crystal  system  functional  remark  result
amorphous HfO2 with 6.7 OH per nm²  reaction OH* + BuSH → SBu* + H2O (BuSH = butanethiol), 1.19 nm² cell  r2SCAN+rVV10  this method missed its lab check on barriers; a lower path may exist; one patch of a glass that a learned potential made  reaction barrier from the adsorbed state 0.47 eV; energy of the transition state with respect to the separated reactants -0.64 eV
F/Si(110) at a coverage of one F on every top-layer Si atom  etch step (*Si)(*SiF)2SiF + HF(g) → (*Si)(*SiF)SiF2 + *SiHF (HF breaking the Si-Si chain bond), 1.25 nm² surface cell  rev-vdW-DF2//r2SCAN+rVV10  r2SCAN+rVV10 missed its lab check on barriers  activation energy E_a with respect to the adsorbed reactant state 1.83 eV; energy of the transition state with respect to the infinitely separated reactants 1.62 eV; activation energy of the reverse reaction 1.80 eV; overall E_a (max. rise from any state to a later state) 1.83 eV
a-Ta2O5 (4.7 OH/nm²)  reaction HfCp(OMe)3 → Hf(C5H5)(OMe)2* + OMe* (HfCp(OMe)3 = (cyclopentadienyl)trimethoxohafnium), 1.27 nm² supercell  ωB97M-V//r2SCAN+rVV10  r2SCAN+rVV10 missed its lab check on barriers; crowded by its periodic images; includes a rearrangement of the surface; one patch of a glass that a learned potential made; the saddle may be that of another motion; the slab has a lower form  reaction barrier from the adsorbed state 0.77 eV
hydroxylated monoclinic ZrO2 (-111) surface with a bridging OH density of 4.5 nm⁻²  reaction C4H9S* + H* → BuSH at a full inhibitor layer of butanethiol (bound by BuSH + OH* → C4H9S* + H2O; 3.0 per nm²), 1.33 nm² supercell  HSE06-D3(BJ)//r2SCAN+rVV10  r2SCAN+rVV10 missed its lab check on layers' densities and losses  barrier height 1.08 eV; reaction energy to the adsorbed products 1.05 eV; ΔE_rxn (separated products) 2.24 eV; energy required to desorb the gaseous product 1.18 eV
α-cristobalite SiO2(101) with 4.9 single silanols per nm²  reaction O-AlMe(OiPr)* + H → O-AlMe* + iPrOH (ligand's removal by a hydrogen atom; following O-H* + AlMe2(OiPr) → O-AlMe(OiPr)* + CH4; the grafted Al is bonded to one O and one OH of the surface), 1.63 nm² cell  HSE06-D3(BJ)//r2SCAN+rVV10  not checked against measurements  energy barrier measured from the adsorbed state 0.85 eV; E_TS − E(separated reactants) 0.84 eV; reverse activation barrier measured from the adsorbed final state 0.53 eV; effective energy barrier including the desorption step (largest climb from any state to any later state) 1.01 eV
a-TiO2 (4.1 OH/nm²)  reaction C5H13O2Si* + H2O → C5H14O3Si + H* at a full inhibitor layer of trimethoxy(propyl)silane (bound by Si(nPr)(OMe)3 + H* → SiC5H13O2* + CH4O; 2.0 per nm²), 1.46 nm² supercell  ωB97M-V//r2SCAN+rVV10  r2SCAN+rVV10 missed its lab check on layers' densities and losses; one patch of a glass that a learned potential made; the reference surface relaxed to a lower form  reaction barrier from the adsorbed state 1.89 eV; energy of the transition state with respect to the separated reactants 1.00 eV; energy of the adsorbed products relative to the separated reactants 0.19 eV; ΔE, separated reactants → separated products 1.37 eV; energy required to desorb the gaseous product 1.18 eV
bare TiN(100)  reaction Ru(dmbd)(CO)3 → Ru(CO)3* + dmbd* (Ru(dmbd)(CO)3 = tricarbonyl(2,3-dimethylbutadiene)ruthenium) at a full inhibitor layer of butanal (bound by butanal → C4H7O* + ½ H2; 5.6 per nm²), less one molecule per cell,, 1.78 nm² cell  optB88-vdW//r2SCAN+rVV10  not checked against measurements; from a constrained structure, not a true saddle; its electronic state is in doubt; the inhibitors move aside, over an unknown barrier  reaction barrier from the adsorbed state 4.12 eV
H-covered Si(001)-2×1, with its top layer of Ge  reaction H* + H* → H2(g) (recombinative desorption; both atoms leave one Ge atom) with both atoms from the first of two neighbouring top atoms that aren't dimerised (GeH-H and GeH-H), 2.36 nm² surface cell  ωB97M-V//r2SCAN+rVV10 with a CCSD(T) cluster correction  r2SCAN+rVV10 missed its lab check on barriers  forward activation energy 1.80 eV; reverse activation barrier measured from the adsorbed final state 0.45 eV
NH2/NH-terminated amorphous Si3N4 (4.3 NH2/nm², 4.3 NH/nm²)  reaction N-H* + SiH3(NiPr2) → N-SiH2(NiPr2)* + H2 (SiH3(NiPr2) = (diisopropylamino)silane), 1.16 nm² supercell  r2SCAN+rVV10  this method missed its lab check on barriers; a lower path may exist; its edge-sharing tetrahedra may be unusually reactive; one patch of a glass that a learned potential made; the slab has a lower form  reaction barrier from the adsorbed state 1.32 eV; energy of the transition state with respect to the separated reactants 0.64 eV
clean Si(001)-2×1 with a single P atom immediately beneath the site  reaction AsH3(g) → AsH2* + H* (dissociative adsorption) at the two atoms of one dimer (bare Si and bare Si), 2.36 nm² surface cell  rev-vdW-DF2//r2SCAN+rVV10  r2SCAN+rVV10 missed its lab check on barriers; a lower path may exist; the adsorbed state is at another site  energy barrier measured from the adsorbed state 0.58 eV
hydroxylated α-Al2O3(0001), with 15.3 bridging OH per nm²  reaction O-H* + SiMe2(NMe2)2 → O-SiMe2(NMe2)* + HNMe2 (first ligand exchange), 1.37 nm² cell  r2SCAN+rVV10  this method missed its lab check on barriers  energy barrier measured from the adsorbed state 1.90 eV; E_TS − E(separated reactants) 1.07 eV; reverse activation barrier measured from the adsorbed final state 2.50 eV; effective energy barrier including the desorption step (largest climb from any state to any later state) 1.90 eV
Ru(0001) with its terrace covered by 1.0 F per nm²  etch step *RuF + *F → RuF2(g) (the Ru is an adatom, and takes F from the terrace), 1.01 nm² surface cell  r2SCAN+rVV10  not checked against measurements; a higher saddle may lie on the way  barrier height 0.55 eV; reverse reaction barrier with the products still adsorbed 0.18 eV
native cobalt oxide, modelled as wurtzite CoO(0001) with 5.7 bridging OH/nm²  reaction Mo(CO)6 → Mo(CO)5* + CO, 1.40 nm² supercell  rev-vdW-DF2//r2SCAN+rVV10  r2SCAN+rVV10 missed its lab check on barriers; this method nearly closes the oxide's gap  reaction barrier from the adsorbed state 0.77 eV; energy of the transition state with respect to the separated reactants 0.39 eV
clean NiO(100)  etch step HCl(g) → Cl (on 1 Ni) + H (on 1 O) (HCl splitting its H-Cl bond, starting over Ni and O), 1.38 nm² surface cell  r2SCAN+rVV10  not checked against measurements; no Hubbard U; no saddle was found  activation barrier relative to the initial state 0.00 eV
otherwise H-terminated 4H-SiC(0001) with bilayer steps  reaction SiHCl(g) → SiHCl* (addition to dangling bonds; the Si atom bridges the two sites) at an atom of a step's edge and a top atom bonded to it (bare C and bare Si), 2.62 nm² surface cell  r2SCAN+rVV10  this method missed its lab check on barriers; no saddle was found  activation barrier from the start of the path 0.00 eV
otherwise clean germanium (001)-(2×1) surface  reaction SiH2* → SiH* + H* (decomposition of an adsorbed fragment; the group's H moves to a surface Ge atom that is bonded to its site) bridging neighbouring atoms of two dimers in one row (Ge and Sn), 2.56 nm² surface cell  r2SCAN+rVV10  this method missed its lab check on barriers; the surface rearranged as it relaxed  activation barrier from the start of the path 0.97 eV
clean silicon (001) 2×1 surface under an equibiaxial in-plane strain of −1.5%  reaction N (adatom) + Si (top layer) → N (top layer) + Si (adatom) (an adatom's exchange into the top layer), 2.29 nm² surface cell  rev-vdW-DF2//r2SCAN+rVV10  not checked against measurements  forward activation energy 0.76 eV; reverse reaction barrier 0.43 eV; energetic span of the reaction path (largest rise from any state to a later one) 0.82 eV
Cu2O(100) with 5.6 bridging OH/nm² (model of native copper oxide)  reaction EtOH → OEt* + H* (by O-H scission; EtOH = ethanol), 1.43 nm² supercell  rev-vdW-DF2//r2SCAN+rVV10  r2SCAN+rVV10 missed its lab check on barriers  reaction barrier from the adsorbed state 0.70 eV; energy of the transition state with respect to the separated reactants 0.03 eV
amorphous SiOCN network in which 11% of the atoms are hydrogen (simulation cell Si40O40N18C10H14)  reaction Si-C + NH3 → Si-NH2 + H-C of one molecule with one Si-C bond, attack at the Si of one SiO1C3 unit, 1.84 Å bond taken as typical, leaving C attached to 2 H and 2 Si at 105°, 109° and 114° to this bond  rev-vdW-DF2 on r2SCAN+rVV10 geometries  barely checked against measurements; the glass is a bond-switching model; other bonds change too; probably about 0.2 eV too low, to judge by coupled cluster on molecules; includes the molecule's move from another atom, where it may react more easily  activation energy E_a from the lowest-energy pre-reaction state at the bond 3.00 eV
H/Ge(111) at a coverage of one H on every top-layer Ge atom  etch step (*Ge)3GeH + H2O(g) → (*Ge)3Ge(OH) + H2(g) (H2O replacing H), 1.25 nm² surface cell  HSE06-D3(BJ)//r2SCAN+rVV10 with a ωB97M-V cluster correction  r2SCAN+rVV10 missed its lab check on barriers  activation energy E_a with respect to the adsorbed reactant state 1.96 eV; energy of the transition state with respect to the infinitely separated reactants 1.85 eV; E(TS) − E(adsorbed products) 1.85 eV; overall E_a (max. rise from any state to a later one, incl. desorption) 1.96 eV
bare Cu(110)  reaction SiMe3(NMe2) → SiMe3* + NMe2* (SiMe3(NMe2) = (dimethylamino)trimethylsilane), 1.08 nm² cell  r2SCAN+rVV10  this method missed its lab check on barriers; a lower path may exist  reaction barrier from the adsorbed state 1.49 eV; energy of the transition state with respect to the separated reactants 0.19 eV